DFT results

1. trigonal Bi2ZnO6 (space group P-31m), 300 K: r2SCAN meta-GGA cubic-to-harmonic force ratio in percent at classical thermal displacements 15, percentage contribution of four-phonon processes to the scattering of heat-carrying phonons 9, coherence contribution to lattice thermal conductivity in percent 8
2. tetragonal CaBiSe2F (space group P4/nmm), 300 K: r²SCAN+rVV10 cubic-to-harmonic force ratio in percent at classical thermal displacements 21, percentage contribution of four-phonon processes to the scattering of heat-carrying phonons 8, coherence contribution to lattice thermal conductivity in percent 7
3. orthorhombic calcium silicon nitride, 600 K: r2SCAN meta-GGA cubic-to-harmonic force ratio in percent at classical thermal displacements 18, percentage contribution of four-phonon processes to the scattering of heat-carrying phonons 16, coherence contribution to lattice thermal conductivity in percent 56
4. Au3TaTe4 (space group P-43m), at 300 K: r²SCAN+rVV10 cubic-to-harmonic force ratio in percent at classical thermal displacements 22, percentage contribution of four-phonon processes to the scattering of heat-carrying phonons 19, coherence contribution to lattice thermal conductivity in percent 3